Computed values

W3VC4 (#38); DFT-r2SCAN; electron-phonon resistivity at 300 K 26 μΩ cm
LiIr (#187); DFT-r2SCAN; electron-phonon resistivity at 300 K 10 μΩ cm
Ti4RuCu (P4/mmm), on the lattice of Ti4RuAg; DFT-PBEsol; electron-phonon resistivity at 300 K 21 μΩ cm
ZrTiAg (#129); DFT-r2SCAN; electron-phonon resistivity at 300 K 31 μΩ cm